| Compound | Symmetry | Theory | Energy of formation [eV per atom] |
|---|---|---|---|
| Cd3Mg5S5Se3 | Cm | PET-MAD-S 1.6 (machine-learned potential) | -1.30 |
| titanium orthosilicate | Cmmm, No. 65 | LDA | -3.24 |